Computed values

With r²SCAN + a Boltzmann size-effect model, we obtain for NiAs-type CuSn (P6₃/mmc) ((112̄0)-oriented single crystal, current direction [0001], completely diffuse boundary scattering at the surfaces) (remark: not checked against measurements; its bulk resistivity comes from a calculation that missed its lab check) a resistivity of a 5 nm wide square wire at 295 K of 27.6 uOhm cm, a resistivity of a 10 nm wide square wire at 295 K of 17.8 uOhm cm and a resistivity of a 20 nm wide square wire at 295 K of 12.4 uOhm cm.
With r²SCAN + a Boltzmann size-effect model, we obtain for NiAs-type IrSn (P6₃/mmc) ((112̄0)-oriented single crystal, current direction [0001], completely diffuse boundary scattering at the surfaces) (remark: not checked against measurements; its bulk resistivity comes from a calculation that missed its lab check) a resistivity of a 5 nm wide square wire at 295 K of 54.2 uOhm cm, a resistivity of a 10 nm wide square wire at 295 K of 35.5 uOhm cm and a resistivity of a 20 nm wide square wire at 295 K of 25.6 uOhm cm.
With r²SCAN + spin-orbit coupling + a Boltzmann size-effect model, we obtain for antifluorite Rh₂P (monocrystalline, zero surface specularity, mean over crystallographic orientations) (remark: not checked against measurements; its bulk resistivity comes from a calculation that missed its lab check) a resistivity of a 5 nm wide square wire at 295 K of 22.3 uOhm cm, a resistivity of a 10 nm wide square wire at 295 K of 13.2 uOhm cm, a resistivity of a 20 nm wide square wire at 295 K of 8.50 uOhm cm and a resistivity of a 50 nm wide square wire at 295 K of 5.67 uOhm cm.
With RPBE + a Boltzmann size-effect model, we obtain for W₂CoB₂ (Immm) (monocrystalline, zero surface specularity, mean over crystallographic orientations) (remark: not checked against measurements; its bulk resistivity comes from a calculation that missed its lab check) a resistivity of a 5 nm wide square wire at 295 K of 43.2 uOhm cm, a resistivity of a 10 nm wide square wire at 295 K of 31.2 uOhm cm, a resistivity of a 20 nm wide square wire at 295 K of 25.4 uOhm cm and a resistivity of a 50 nm wide square wire at 295 K of 22.1 uOhm cm.
Calculations on Hf₂PbC MAX phase ((0001)-oriented single crystal, current direction [112̄0], completely diffuse boundary scattering at the surfaces) with r²SCAN + a Boltzmann size-effect model (remark: not checked against measurements; its bulk resistivity comes from a calculation that missed its lab check) yield a resistivity of a 5 nm wide square wire at 295 K of 27.0 uOhm cm, a resistivity of a 10 nm wide square wire at 295 K of 19.6 uOhm cm and a resistivity of a 20 nm wide square wire at 295 K of 15.8 uOhm cm.
With r²SCAN + a Boltzmann size-effect model, we obtain for Pd₅AgP (P4/mmm) (J ⟂ [11̄0] within the (111) surface plane, single crystal, Fuchs-Sondheimer-type diffuse surfaces with p = 0) (remark: not checked against measurements; its bulk resistivity comes from a calculation that missed its lab check) a resistivity of a 5 nm wide square wire at 295 K of 37.5 uOhm cm, a resistivity of a 10 nm wide square wire at 295 K of 24.0 uOhm cm and a resistivity of a 20 nm wide square wire at 295 K of 17.1 uOhm cm.
Calculations on Li₂AgIn (F4̄3m) (monocrystalline, zero surface specularity, mean over crystallographic orientations) with r²SCAN + a Boltzmann size-effect model (remark: not checked against measurements; its bulk resistivity comes from a calculation that missed its lab check) yield a resistivity of a 5 nm wide square wire at 295 K of 26.7 uOhm cm, a resistivity of a 10 nm wide square wire at 295 K of 17.2 uOhm cm, a resistivity of a 20 nm wide square wire at 295 K of 12.4 uOhm cm and a resistivity of a 50 nm wide square wire at 295 K of 9.54 uOhm cm.
Calculations on MgNiGe (Pnma) ((011) top surface, current in that plane and perpendicular to [100], single crystal with fully diffuse surfaces) with r²SCAN + a Boltzmann size-effect model (remark: not checked against measurements; its bulk resistivity comes from a calculation that missed its lab check) yield a resistivity of a 5 nm wide square wire at 295 K of 45.6 uOhm cm, a resistivity of a 10 nm wide square wire at 295 K of 30.7 uOhm cm and a resistivity of a 20 nm wide square wire at 295 K of 23.0 uOhm cm.